DFT results

Mo_Co substitutional defect at the Σ5 (310)/[001] symmetric tilt GB in fluorite CoSi2, solute coverage of 1.12 nm⁻²
functional: RPBE
remark: not checked against measurements; a lower structure may exist; a lower, rearranged form isn't counted
segregation energy at the most favourable site relative to the corresponding bulk CoSi2 site, negative if bound: -1.93 eV